DFT results

LDA run on AlPdRuMn (F4̄3m), with the lattice vectors of MnRuNiAl finished: net moment = 0.96 μB per atom
HSE06 run on PtCu₂Ni₃ (C2/m) finished: net moment = 0.49 μB per atom
r2SCAN run on TaVPt6 (Cmmm), +2.4% biaxial strain in the (001) plane, other dimensions held finished: net moment = 0.17 μB per atom
PBEsol run on PuCs₂BrCl₅ (Cm) finished: net moment = 0.44 μB per atom
optPBE-vdW run on tetragonal manganese mononitride finished: net moment = 0.00 μB per atom
r2SCAN run on RuCoNb₄Ta₄ (Cmmm) finished: net moment = 0.11 μB per atom
r2SCAN+rVV10+SOC run on VZrSe₂Te₂ (P3m1) finished: net moment = 0.21 μB per atom
HISS run on Ti2CoIr2CuGa2 (P-4m2) finished: net moment = 0.12 μB per atom